DFT results

[r²SCAN] rhombohedral MgLu₂HfO₆ [#148] (remark: doubtful): orientationally averaged effective hole mass (harmonic average) = 3.543 m₀
[r2SCAN+D4] RaInO6I [P312] (remark: doubtful): orientationally averaged effective hole mass (harmonic average) = 2.736 m₀
[OFR2] rhombohedral Al₇N₂P₅ [#160]: orientationally averaged effective hole mass (harmonic average) = 0.441 m₀
[DFT-LDA] Hf2SnGeO8 [I-4m2] (remark: doubtful): orientationally averaged effective hole mass (harmonic average) = 1.557 m₀
[GGA-PBEsol] orthorhombic MgPb₂Sn₂Te₅ [#44] (remark: doubtful: the gap is so narrow that the bands may be inverted): orientationally averaged effective hole mass (harmonic average) = 0.183 m₀
[TM] CdSnCl6 [R-3] (remark: doubtful): orientationally averaged effective hole mass (harmonic average) = 2.862 m₀
[r²SCAN] hexagonal LaCuO₂ [#194] (remark: doubtful: two programs disagree under PBEsol): orientationally averaged effective hole mass (harmonic average) = 2.088 m₀
[r²SCAN] rhombohedral LiLuTe₂ [#166]: orientationally averaged effective hole mass (harmonic average) = 0.343 m₀
[SCAN] rhombohedral GaAsO₃ [#160]: orientationally averaged effective hole mass (harmonic average) = 1.596 m₀
[HLE17] cubic SrPbAlTaO₆ [#216] (remark: doubtful): orientationally averaged effective hole mass (harmonic average) = 1.541 m₀
[GGA-PBEsol] monoclinic calcium indate [#11]: orientationally averaged effective hole mass (harmonic average) = 1.815 m₀, modulus of rigidity (Hill average) = 38.73 GPa, VRH-averaged elastic modulus E = 103.0 GPa, Poisson's ratio ν_H in the Hill approximation = 0.330, polycrystalline longitudinal sound velocity = 5.211 km s⁻¹
[r2SCAN+D4] tetragonal CaMgS₂ [#123]: orientationally averaged effective hole mass (harmonic average) = 0.493 m₀